First-principles data

r2SCAN with HSE06 band edges predicts that the point defect Mn_Zr in tetragonal ZrO2 (remark: such peaks were too low in GaN; this method missed its lab check on levels) has a luminescence band maximum for radiative capture of a hole by the defect with charge -2 of 1.70 eV.
r2SCAN with HSE06 band edges + a polaron self-interaction correction gives the point defect In_Ta in ferroelectric LiTaO3 (remark: such peaks were too low in GaN) a luminescence peak if a centre of charge -1 captures an electron radiatively of 2.55 eV.
r2SCAN+rVV10 with HSE06 band edges predicts that La on Mo's site in 2H-MoSe2 in P63/mmc (remark: the carriers may be the host's own; not converged with the cell's size; such peaks were too low in GaN; this method missed its lab check on levels) has a luminescence peak if a centre of charge 0 captures an electron radiatively of 0.92 eV.
r2SCAN with HSE06 band edges gives interstitial Cr in α-Si3N4 in P31c (remark: a lower state may be missing; such peaks were too low in GaN) a luminescence peak if a centre of charge +2 captures an electron radiatively of 3.03 eV.
r2SCAN with HSE06 band edges predicts that the point defect P_C in B4C in Cm (on the 2a site with 6 B neighbours at a mean 1.74 Å) (remark: such peaks were too low in GaN; this method missed its lab check on levels) has a luminescence band maximum for radiative capture of a hole by the defect with charge -1 of 2.14 eV.
r2SCAN with HSE06 band edges gives interstitial O in BN in F-43m (remark: a lower state may be missing; such peaks were too low in GaN) a luminescence peak if a centre of charge +1 captures an electron radiatively of 3.60 eV.
r2SCAN with HSE06 band edges predicts that interstitial Co in alpha-Ga2O3 in R-3c (remark: a lower state may be missing; such peaks were too low in GaN) has a luminescence band maximum for radiative capture of a hole by the defect with charge +1 of 2.41 eV.
r2SCAN+rVV10 with HSE06 band edges gives the point defect C_Se in cristobalite-like GeSe2 in I-42d (remark: such peaks were too low in GaN) a luminescence band maximum for radiative capture of a hole by the defect with charge -2 of 1.17 eV.
r2SCAN with HSE06 band edges gives the point defect W_Ta in B-Ta2O5 (remark: such peaks were too low in GaN) a luminescence band maximum for radiative capture of a hole by the defect with charge 0 of 2.82 eV.
r2SCAN with HSE06 band edges predicts that the point defect C_i in HfZrO4 in Cmmm (remark: a lower state may be missing; such peaks were too low in GaN) has a luminescence band maximum for radiative capture of a hole by the defect with charge 0 of 1.57 eV.
r2SCAN with HSE06 band edges + a polaron self-interaction correction gives the point defect Mg_Y in YAG (Y3Al5O12) (remark: a charge may not be stable; such peaks were too low in GaN; this method missed its lab check on levels) a luminescence peak if a centre of charge 0 captures an electron radiatively of 3.27 eV.
r2SCAN+rVV10 with HSE06 band edges gives the point defect Si_i in AlSb in F-43m (remark: a lower state may be missing; such peaks were too low in GaN) a luminescence peak if a centre of charge +2 captures an electron radiatively of 0.78 eV.
r2SCAN with HSE06 band edges predicts that the point defect Pb_Ti in rutile (TiO2) (remark: such peaks were too low in GaN) has a luminescence band maximum for radiative capture of a hole by the defect with charge -2 of 1.75 eV.
r2SCAN with HSE06 band edges predicts that the point defect Cr_Al in wurtzite AlN (remark: such peaks were too low in GaN; this method missed its lab check on levels) has a luminescence band maximum for radiative capture of a hole by the defect with charge 0 of 2.12 eV.
r2SCAN with HSE06 band edges + a polaron self-interaction correction gives the point defect Y_Al in alpha-Al2O3 (remark: such peaks were too low in GaN) a luminescence peak if a centre of charge +1 captures an electron radiatively of 5.34 eV.
r2SCAN with HSE06 band edges predicts that Sr on Si's site in 3C-SiC in F-43m (remark: such peaks were too low in GaN) has a luminescence band maximum for radiative capture of a hole by the defect with charge 0 of 0.94 eV.